amorphous SiO2 surface with an OH density of 4.1 nm⁻², reaction Ru(chd)(CO)3 → Ru(chd)(CO)2* + CO (Ru(chd)(CO)3 = tricarbonyl(1,3-cyclohexadiene)ruthenium) at a full inhibitor layer of bis(dimethylamino)dimethylsilane (bound by SiMe2(NMe2)2 + H* → SiC4H12N* + C2H7N; 2.1 per nm²), surface cell area 1.45 nm², p = 10 Pa; transition-state theory on rev-vdW-DF2//r²SCAN+rVV10 (remark: not checked against measurements; one patch of a glass that a learned potential made; the slab has a lower form; with estimated vibrations); log10(r_net / s⁻¹) per site at 150 °C, competing reactions neglected -21.3; log10(r_net / s⁻¹) per site at 250 °C, competing reactions neglected -17.3; log10(r_net / s⁻¹) per site at 350 °C, competing reactions neglected -14.6
a-Si3N4 with 4.3 NH2/nm² and 4.3 NH/nm², reaction N-H* + MoO2Cl2 → N-MoO2Cl* + HCl at a full inhibitor layer of 1,2,4-triazole (bound by triazole + NH2* → C2H2N3* + NH3; 3.4 per nm²), less one molecule per cell,, surface cell area 1.16 nm², p = 10 Pa; transition-state theory on optB88-vdW//r²SCAN+rVV10 (remark: not checked against measurements; its edge-sharing tetrahedra may be unusually reactive; one patch of a glass that a learned potential made; the slab has a lower form; with estimated vibrations); log10(r_net / s⁻¹) per site at 250 °C, competing reactions neglected -3.4; log10(r_net / s⁻¹) per site at 400 °C, competing reactions neglected -2.6; log10(r_net / s⁻¹) per site at 550 °C, competing reactions neglected -2.3
bare W(110) surface, reaction Hf(OtBu)4 → Hf(OtBu)3* + OtBu* (Hf(OtBu)4 = tetrakis(tert-butoxo)hafnium) at a full inhibitor layer of (dimethylamino)trimethylsilane (bound by SiMe3(NMe2) → SiC5H14N* + ½ H2; 2.0 per nm²), surface cell area 1.48 nm², p = 10 Pa; transition-state theory on optB88-vdW//r²SCAN+rVV10 (remark: not checked against measurements; from a constrained structure, not a true saddle; the final products' energy is unknown; the inhibitors move aside, over an unknown barrier; with estimated vibrations); log10(r_net / s⁻¹) per site at 150 °C, competing reactions neglected -40.9; log10(r_net / s⁻¹) per site at 250 °C, competing reactions neglected -34.5; log10(r_net / s⁻¹) per site at 350 °C, competing reactions neglected -30.1
bare Ru(0001) surface, reaction [C2H5O]* + Hf(OtBu)4 → OtBu* + [C2H5O]Hf(OtBu)3 (Hf(OtBu)4 = tetrakis(tert-butoxo)hafnium) at a full inhibitor layer of ethanol (bound by EtOH → C2H5O* + ½ H2; 5.7 per nm²), surface cell area 1.57 nm², p = 10 Pa; transition-state theory on r²SCAN+rVV10 (remark: not checked against measurements; from a constrained structure, not a true saddle; the final products' energy is unknown; with estimated vibrations); log10(r_net / s⁻¹) per site at 150 °C, competing reactions neglected -41.4; log10(r_net / s⁻¹) per site at 250 °C, competing reactions neglected -34.5; log10(r_net / s⁻¹) per site at 350 °C, competing reactions neglected -29.8
amorphous HfO2 surface with an OH density of 6.7 nm⁻², reaction O-H* + HfCp2Cl2 → O-Hf(C5H5)2Cl* + HCl (HfCp2Cl2 = dichlorobis(cyclopentadienyl)hafnium) at a full inhibitor layer of bis(dimethylamino)dimethylsilane (bound by SiMe2(NMe2)2 + H* → SiC4H12N* + C2H7N; 1.7 per nm²), surface cell area 1.19 nm², p = 10 Pa; transition-state theory on r²SCAN+rVV10 (remark: not checked against measurements; from a constrained structure, not a true saddle; one patch of a glass that a learned potential made; with estimated vibrations); log10(r_net / s⁻¹) per site at 150 °C, competing reactions neglected -12.1; log10(r_net / s⁻¹) per site at 250 °C, competing reactions neglected -9.6; log10(r_net / s⁻¹) per site at 350 °C, competing reactions neglected -7.8
bare amorphous Al2O3, reaction Hf(NMe2)4 → Hf(NMe2)3* + NMe2* (Hf(NMe2)4 = tetrakis(dimethylamido)hafnium) at a full inhibitor layer of (dimethylamino)trimethylsilane (bound by SiMe3(NMe2) → SiC4H12N* + CH3*; 0.9 per nm²), 1.11 nm² cell, gas at 10 Pa; transition-state theory on optB88-vdW//r²SCAN+rVV10 (remark: not checked against measurements; an unconfirmed saddle; one patch of a glass that a learned potential made; the product can fall back, so it assumes a further step that takes 1 s; with estimated vibrations); log10(r_net / s⁻¹) per site at 150 °C, competing reactions neglected -11.7; log10(r_net / s⁻¹) per site at 250 °C, competing reactions neglected -12.7; log10(r_net / s⁻¹) per site at 350 °C, competing reactions neglected -13.8